conversion of adsorbed C$_2$H$_4$ and adsorbed oxygen into adsorbed CH$_2$CH and adsorbed OH on Ru(10-11) by harmonic transition-state theory on optB88-vdW//rev-vdW-DF2 (remark: the same calculation in rev-vdW-DF2 missed its lab check on barriers) => log₁₀(k$_1$/s⁻¹), forward step, per site with θ = 1 for each adsorbed reactant, T = 200 °C 1.6, log₁₀(k$_1$/s⁻¹), forward step, per site with θ = 1 for each adsorbed reactant, T = 300 °C 3.6, log₁₀(k$_1$/s⁻¹), forward step, per site with θ = 1 for each adsorbed reactant, T = 400 °C 5.0, log10 of the site-normalized backward rate constant in s⁻¹ at unit coverages, 300 °C 6.1
elementary step *N(CH$_3$)$_2$ + *H$_2$O → *HN(CH$_3$)$_2$ + *OH on the Mo(110) surface by harmonic transition-state theory on rev-vdW-DF2 (remark: this method missed its lab check on barriers) => log₁₀(k$_1$/s⁻¹), forward step, per site with θ = 1 for each adsorbed reactant, T = 200 °C 7.6, log₁₀(k$_1$/s⁻¹), forward step, per site with θ = 1 for each adsorbed reactant, T = 300 °C 8.4, log₁₀(k$_1$/s⁻¹), forward step, per site with θ = 1 for each adsorbed reactant, T = 400 °C 8.9, log10 of the site-normalized backward rate constant in s⁻¹ at unit coverages, 300 °C 3.9